Simulation summary

According to PBEsol (partly with r²SCAN force constants) + T-matrix and Boltzmann transport, I on the C site in 3C-silicon carbide (1×10²⁰ cm⁻³ of defects in the +3 charge state, neglecting phonon-carrier scattering) (remark: the same calculation in r2SCAN missed its lab check on dopants that give free carriers; the defect's scattering is probably a little low; may not be converged in the phonon mesh; from a small supercell, whose images affect the defect strongly) has a lattice thermal conductivity reduction at 300 K of 67 % and a 1/κ_defective − 1/κ_pristine at 300 K of 4.3 m K/kW.
According to DLPNO-CCSD(T)/CBS//B3LYP-D4 plus ωB97M-V/SMD solvation, HF + Si(OH)(OSiH₃)(NHSiH₃)₂ → SiH₃(NH₂) + SiF(OH)(OSiH₃)(NHSiH₃) (in water) (1 M undissociated species in pure water, implicit solvent only) (remark: checked against only a few measurements; the continuum hydrates HF too weakly) has a free-energy change ΔG from reactants to products at 25 °C of -70.7 kJ mol⁻¹.
At the DFT-LDA level, SrHfO₃ (perovskite) (film orientation: (111), biaxial strain: -2%, SG: P21/c, axes: pseudocubic a ≤ b ≤ c, T: 0 K, single domain, constant strain) (remark: not checked against measurements) shows a ⟨ε_s⟩ of 24.8, a static out-of-plane permittivity of 27.8, an a-axis static dielectric constant of 25.4, a zero-frequency dielectric constant for E ∥ b of 24.6 and a c-axis static dielectric constant of 24.6.
According to r²SCAN+rVV10, the O interstitial in 1T-hafnium disulfide has an oxygen Bader net charge at a total defect charge of 0 of -1.21 e and an oxygen Bader net charge at a total defect charge of -2 of -1.17 e.
According to PBEsol + transition-state theory with r²SCAN vibrations, nickel monosilicide (space group Pnma, orthorhombic) (no deviation from stoichiometry) (remark: the same calculation in r2SCAN missed its lab check on diffusion in compounds; a lower path may exist) has an activation energy for net-transport (non-tracer) diffusion of whole formula units along the c axis at 300 °C of 3.20 eV, a log10 D_c of whole formula units (D_c in cm²/s, net transport along c, not tracer) at 100 °C of -43.8, a log10 D_c of whole formula units (D_c in cm²/s, net transport along c, not tracer) at 300 °C of -28.7 and a log10 D_c of whole formula units (D_c in cm²/s, net transport along c, not tracer) at 400 °C of -24.6.
According to r²SCAN+rVV10, the reaction C3H7Cl2Si* + H2O → C3H8Cl2Si + OH* at a full inhibitor layer of trichloro(propyl)silane (bound by Si(nPr)Cl3 → SiC3H7Cl2* + Cl*; 2.0 per nm²) on bare Cu(111) (1.48 nm² cell) has a d_TS(H–Si) of the bond formed in the reaction of 1.73 Å, an O–H separation at the saddle point for the bond that breaks of 1.39 Å, a smallest of the 3 scissile silicon–copper bond distances at the transition state of 2.49 Å, a longest silicon–copper distance in the transition state among the 3 such bonds broken in the reaction of 3.16 Å, a shorter of the two scissile chlorine–copper bond distances at the transition state of 2.59 Å and a chlorine–copper distance in the transition state for the longer of the two such bonds broken in the reaction of 2.66 Å.
At the ωB97M-V//ωB97X-D3(BJ) level, gaseous SiOCl2 (name: dichlorooxosilicon) shows a Si-centred 3s character of the orbital holding the additional electron in the structurally relaxed anion of 28 %, a Si-centred 3p character of the orbital holding the additional electron in the structurally relaxed anion of 24 %, a Cl-centred 3p character of the orbital holding the additional electron in the structurally relaxed anion of 21 %, an O-centred 2p character of the orbital holding the additional electron in the structurally relaxed anion of 19 %, a fraction of the relaxed anion's excess-electron orbital outside the occupied free-atom shells of 7 % and a r_rms (added-electron orbital, anion at its optimized geometry) of 1.9 Å.
According to optB88-vdW//rev-vdW-DF2, C₂H₆_ad → 2 CH₃_ad on Ru(0001) (remark: not checked against measurements) has a ΔE of reaction with adsorbates at infinite separation of -0.24 eV.
At the r²SCAN level, amorphous indium gallium zinc oxide (In:Ga:Zn = 3:2:1 in atomic ratio) with interstitial fluorine (fluoride site at q = -1, bond lengths F–Zn 2.09 Å, F–In 2.15 and 2.34 Å, Fermi level at the CBM, relative to ½F₂) (remark: a learned potential made the glass; not checked against measurements; one site in one model) shows an energy of formation for charge state -1 of -3.08 eV.
At the LAK ΔSCF on r²SCAN geometries level, an O atom (neighbours Ga at 1.90 Å (which has 5 O), Zn at 1.98 Å (4 O), Zn at 2.05 Å (4 O), In at 2.19 Å (5 O)) in amorphous InGaZnO4 (cooled at 270 K/ps) (defect-free, quenched sample 1) (remark: not checked against measurements; a learned potential made the glass) shows an O 1s core-level shift (CLS) from the mean O binding energy in the pristine film of -0.01 eV.
At the r²SCAN level, the screw-type threading dislocation in indium nitride (space group P6₃mc, hexagonal) ([0001] Burgers vector, [0001] line, energetically preferred core among those found, dipole supercell, dipole separation 20 Å) (remark: the same calculation in HSE06 missed its lab check; the cell has little or no gap, so it may not be converged) shows a highest occupied level relative to the bulk VBM (bulk band gap 0.08 eV) of 0.89 eV and a LUMO energy above the bulk valence-band edge, with a bulk bandgap of 0.08 eV of 0.98 eV.
At the ωB97X-D3(BJ) level, the reactant complex of the gas-phase abstraction Ru(EtCp)2 + CH3 → Ru(cyclo[C(CHCH3)CHCHCHCH])(EtCp) + CH4 (doublet spin state) shows a length of the C–H bond that is cleaved in the reaction of 1.10 Å, a C-H MBO (bond broken on reaction) of 0.93, a C–H distance (bond formed in the reaction) of 2.85 Å and a MBO(C–H) for the bond formed during the reaction of 0.02.
According to transition-state theory on ωB97M-V//r²SCAN+rVV10, the etch step (*O)3SiF + CF3(g) → (*O)2SiF• + *OCF3 (CF3• breaking the Si-O back bond, from the O side) on α-cristobalite SiO2(101) with 4.9 F per nm² (1.63 nm² cell) (remark: r2SCAN+rVV10 missed its lab check on barriers; semilocal DFT tends to lower or remove radicals' barriers) has a log10 of the rate of passing over the activation barrier in s⁻¹ per available site, gas reactant at 1 Torr, 25 °C of -52.1, a log10 of the rate of passing over the activation barrier in s⁻¹ per available site, gas reactant at 1 Torr, 250 °C of -29.2, a log10 of the rate of passing over the activation barrier in s⁻¹ per available site, gas reactant at 1 Torr, 600 °C of -16.8, a log10 of the rate coefficient in s⁻¹ for crossing the activation barrier from the adsorbed state, 25 °C of -44.7 and a log10 of the rate coefficient in s⁻¹ for crossing the activation barrier from the adsorbed state, 250 °C of -20.8.
According to transition-state theory on optB88-vdW//r²SCAN+rVV10, the reaction O-H* + Hf(NMe2)4 → O-Hf(NMe2)3* + HNMe2 (Hf(NMe2)4 = tetrakis(dimethylamido)hafnium) at a full inhibitor layer of butylphosphonic acid (bound by BuPO3H2 + OH* → PC4H10O3* + H2O; 3.3 per nm²) on amorphous HfO₂ with 6.7 OH/nm² (1.19 nm² surface unit cell, gas-phase pressure of 10 Pa) (remark: not checked against measurements; from a constrained structure, not a true saddle; one patch of a glass that a learned potential made; with estimated vibrations) has a lg(r_net / s⁻¹) per site, competing pathways excluded, T = 150 °C of -22.9, a lg(r_net / s⁻¹) per site, competing pathways excluded, T = 250 °C of -19.9 and a lg(r_net / s⁻¹) per site, competing pathways excluded, T = 350 °C of -17.8.
At the HSE06 on r²SCAN geometries level, an O atom (bonded to 2 In and 2 Zn at 1.95 to 2.22 Å) in amorphous oxide with a metal composition of In:Ga:Zn = 3:1:2 (defect-free quenched configuration #6) (remark: such values missed their lab check; a learned potential made the glass; the sign means little, as η is near 1) shows a ¹⁷O NMR quadrupolar coupling parameter C_Q of -1.75 MHz.
According to r²SCAN+rVV10, CO adsorbed on hydroxylated α-Al2O3(0001), with 15.3 bridging OH per nm² (coverage 0.73 per nm², intact) (remark: not checked against measurements) has an adsorption energy E_ads (negative = exothermic) of -0.23 eV.
According to r²SCAN+rVV10//rev-vdW-DF2, CH₃C(CH₂)CH₂ adsorbed on the N-terminated (101̄1) surface of ε-TaN (remark: the same calculation in rev-vdW-DF2 missed its lab check) has a ΔE_form (ref. CH₄(g) and H₂(g)) of 1.88 eV.
According to r²SCAN ΔSCF on r²SCAN+rVV10 geometries, an N atom (bonded to 2 H and C, and to Si of the surface) of intact adsorbed tBuNH2 on clean (100) surface of silicon with p(2×2) ordering of buckled dimers (surface coverage 0.85 nm⁻²) has a N 1s core ionization energy (relative to the vacuum level of the surface with no adsorbate, calibrated using one experimental peak) of 405.98 eV.
At the r²SCAN+rVV10//rev-vdW-DF2 level, cleavage of bromine from surface-bound SiBr₂N(CH₃)₂, with SiBrN(CH₃)₂ and Br both staying adsorbed, on Mo₃Si(110) terminated by silicon (remark: not checked against measurements) shows a ΔE of reaction with adsorbates at infinite separation of -0.09 eV.
At the ωB97M-V/SMD//B3LYP-D4 level, the oxidation of the Ge–Si linkage in the SiGe model compound GeH(SiH₃)₂–SiH₃ with AcOOH in H2O (concerted oxidation with 3 additional explicit waters, etchant concentration 1 mol L⁻¹) (remark: this method missed its lab check) shows a free energy of the pre-reaction complex with respect to the isolated reactants at 25 °C of 21.4 kJ mol⁻¹, a Gibbs energy of the transition state relative to the separated reactants (Ge-O forms, Si-O forms, Ge-Si breaks, O-O breaks and H transfer, 25 °C) of 112.0 kJ/mol and a Gibbs free energy of the product complex relative to the separated reactants at 25 °C of -393.4 kJ mol⁻¹.
According to r²SCAN + Boltzmann transport with a constant mean free path, Ca1 Ge2 Ni2 (space group I4/mmm, tetragonal) (geometry optimized at the r²SCAN level) (remark: this method missed its lab check; the bands' parts of the mean Hall coefficient nearly cancel, so unequal scattering could change even its sign) has an apparent charge-carrier density from the modulus of the mean Hall constant at 295 K of 14.1 ×10²² cm⁻³ and a Hall mobility at 295 K normalized to a 1 nm mean free path of 0.453 cm²/(V s).
At the DFT-LDA level, TiO₂:Pb (rutile, 2 Pb_Ti + 2 V_O in 8 f.u.) (lowest-energy config. found, stress = 0, SG Cm, ideal rutile axes, a ≤ b) (remark: the same calculation in r2SCAN+rVV10 missed its lab check; the rutile cell is probably only metastable; the rutile cell is partly reconstructed; the cell is polar, so this may be a frozen ferroelectric's response; undoped rutile TiO2 comes out much too soft) shows a wavenumber of the soft transverse optical phonon polarised along a of 135 1/cm, a soft-mode frequency ω_s in the b direction of 135 1/cm, a soft-mode frequency along the c axis of 52 1/cm, a soft-mode fraction of the ionic dielectric tensor component ε_ion,aa of 0.13, a fraction of the b-axis ionic permittivity due to the soft mode of 0.13 and a fractional soft-mode contribution to ε_ion along c of 0.35.
At the PBE0-D3(BJ)//ωB97X-D3(BJ) level, the reaction IrCl(OH)(g) + e⁻ → IrCl(g) + OH⁻(g) (remark: not checked against measurements) shows a 0 K thermochemical limit for the reaction of 2.22 eV.
At the B2GP-PLYP-D3(BJ)//ωB97X-D3(BJ) level, the reaction RuCl(CO)₄(g) + e⁻ → Ru(CO)₄(g) + Cl⁻(g) (remark: not checked against measurements) shows a 0 K thermochemical limit for the reaction of -0.91 eV.